{"formula": "Cr2NiRu", "sg": "I4/mmm, No. 139", "xc": "r2SCAN", "absorption cross section per unit volume of a small sphere in water from 400 to 700 nm [μm²/μm³]": 9.6, "absorption cross section per unit volume of a small sphere in water from 700 to 1350 nm [μm²/μm³]": 3.5}
{"formula": "LaMgSi", "sg": "I4/mmm", "xc": "r2SCAN", "absorption cross section per unit volume of a small sphere in water from 400 to 700 nm [μm²/μm³]": 13, "absorption cross section per unit volume of a small sphere in water from 700 to 1350 nm [μm²/μm³]": 5.9}
{"formula": "AlGa6Sn", "sg": "P4/mmm, No. 123", "xc": "r2SCAN", "absorption cross section per unit volume of a small sphere in water from 400 to 700 nm [μm²/μm³]": 2.4, "absorption cross section per unit volume of a small sphere in water from 700 to 1350 nm [μm²/μm³]": 0.87}
{"formula": "CaIrZnAl", "sg": "C2/m", "xc": "r2SCAN", "absorption cross section per unit volume of a small sphere in water from 400 to 700 nm [μm²/μm³]": 19, "absorption cross section per unit volume of a small sphere in water from 700 to 1350 nm [μm²/μm³]": 6.1}
{"formula": "Y3BiTe2", "sg": "Immm", "xc": "r²SCAN+rVV10", "absorption cross section per unit volume of a small sphere in water from 400 to 700 nm [μm²/μm³]": 13, "absorption cross section per unit volume of a small sphere in water from 700 to 1350 nm [μm²/μm³]": 21}
{"formula": "CaMg3Pd4", "sg": "P4/mmm, No. 123", "xc": "r2SCAN", "absorption cross section per unit volume of a small sphere in water from 400 to 700 nm [μm²/μm³]": 32, "absorption cross section per unit volume of a small sphere in water from 700 to 1350 nm [μm²/μm³]": 3.5}
{"formula": "CoPd6Zn", "sg": "P4/mmm, No. 123", "xc": "r2SCAN", "absorption cross section per unit volume of a small sphere in water from 400 to 700 nm [μm²/μm³]": 15, "absorption cross section per unit volume of a small sphere in water from 700 to 1350 nm [μm²/μm³]": 3.5}
{"formula": "CaCu2Zn3", "sg": "P6/mmm, No. 191", "xc": "r2SCAN", "absorption cross section per unit volume of a small sphere in water from 400 to 700 nm [μm²/μm³]": 32, "absorption cross section per unit volume of a small sphere in water from 700 to 1350 nm [μm²/μm³]": 2.1}
{"formula": "CoCuLa2", "sg": "P4/mmm, No. 123", "xc": "r2SCAN", "absorption cross section per unit volume of a small sphere in water from 400 to 700 nm [μm²/μm³]": 14, "absorption cross section per unit volume of a small sphere in water from 700 to 1350 nm [μm²/μm³]": 7.0}
{"formula": "MoTa6", "sg": "I4/mmm, No. 139", "xc": "r2SCAN", "absorption cross section per unit volume of a small sphere in water from 400 to 700 nm [μm²/μm³]": 15, "absorption cross section per unit volume of a small sphere in water from 700 to 1350 nm [μm²/μm³]": 5.5}
{"formula": "BCrNb", "sg": "Pnma, No. 62", "xc": "r2SCAN", "absorption cross section per unit volume of a small sphere in water from 400 to 700 nm [μm²/μm³]": 10, "absorption cross section per unit volume of a small sphere in water from 700 to 1350 nm [μm²/μm³]": 4.1}
{"formula": "LaMgZn2", "sg": "P6_3/mmc, No. 194", "xc": "r2SCAN", "absorption cross section per unit volume of a small sphere in water from 400 to 700 nm [μm²/μm³]": 16, "absorption cross section per unit volume of a small sphere in water from 700 to 1350 nm [μm²/μm³]": 3.8}
{"formula": "AuGe2Hf", "sg": "P4/nmm, No. 129", "xc": "r2SCAN", "absorption cross section per unit volume of a small sphere in water from 400 to 700 nm [μm²/μm³]": 12, "absorption cross section per unit volume of a small sphere in water from 700 to 1350 nm [μm²/μm³]": 4.0}
{"formula": "AgHf2Sc2", "sg": "I4/mmm, No. 139", "xc": "r2SCAN", "absorption cross section per unit volume of a small sphere in water from 400 to 700 nm [μm²/μm³]": 23, "absorption cross section per unit volume of a small sphere in water from 700 to 1350 nm [μm²/μm³]": 5.3}
{"formula": "La3Ta2P2N4", "sg": "I4/mmm", "xc": "r2SCAN", "absorption cross section per unit volume of a small sphere in water from 400 to 700 nm [μm²/μm³]": 8.7, "absorption cross section per unit volume of a small sphere in water from 700 to 1350 nm [μm²/μm³]": 1.6}
{"formula": "Au5Pd6Pt", "sg": "Cmmm, No. 65", "xc": "r2SCAN", "absorption cross section per unit volume of a small sphere in water from 400 to 700 nm [μm²/μm³]": 19, "absorption cross section per unit volume of a small sphere in water from 700 to 1350 nm [μm²/μm³]": 4.1}